compound  symmetry  case  functional  E_vac − EF [eV]
AlMoTi₂  Fm3̄m  (110) facet, film thickness 4.4 Å  DFT (LDA)  4.43
LuAl3  P63/mmc  (0001) surface, 4.6 Å film  DFT-PBEsol  3.61